DFT results

compound, space group, system, method, conduction band minimum below the vacuum level [eV]
LiNbO3-type zinc metastannate(0001) slab, -, "top layer a half-occupied layer of Sn, then Zn, from the bulk band edges", hybrid DFT (HSE06), 4.3
MgCuAs, P4/nmm, "(100) surface, ending in MgCuAs over MgCuAs, from the bulk band edges", hybrid DFT (HSE06), 4.0
Ga2GeTe(001) slab, No. 122, "top layer a half-occupied layer of Ga, then GeTe, from the bulk band edges", hybrid DFT (HSE06), 3.6
ordered Mg0.5Cd0.5S(001) slab, No. 115, "top layer a half-occupied layer of Cd, then S and Mg, from the bulk band edges", hybrid DFT (HSE06), 3.4
LiMg4Os2H13(10-11) slab, No. 194, "top layer MgH, then MgH3, from the bulk band edges", hybrid DFT (HSE06), 1.2
BiCuSe2(102) slab, No. 62, "top layer Se, then 2 Cu, from the bulk band edges", r2SCAN+rVV10, 4.3
PdP2O6(001) slab, No. 53, "top layer a half-occupied layer of O, then 2 O and PdP2, from the bulk band edges", DFT (r2SCAN), 6.0
Hg2SnS2Br2(100) slab, No. 14, "top layer Br, then SnS, from the bulk band edges", hybrid DFT (HSE06), 3.5